Cs5CuAs2 (R-3m) by BEEF-vdW => conduction-band effective mass 0.23 m_e
InGa2Te3 (Cm) by r2SCAN+rVV10 => conduction-band effective mass 0.21 m_e